Computed values

crystal & space group & system & method & a [angstrom] & c [angstrom] & crystal density [g/cm3] & average distance from each atom to its closest neighbor [angstrom] & min. Sn–1NN distance [angstrom] & longest Sn–neighbour distance in the first coordination sphere [angstrom] \\
\hline
Sn$_{3}$SiGe$_{4}$ & P3m1, trigonal & (11$\bar{2}$0) biaxial strain, ε = -1.2% & DFT-PBEsol & 4.182 & 13.68 & 5.357 & 2.504 & 2.587 & 2.802 \\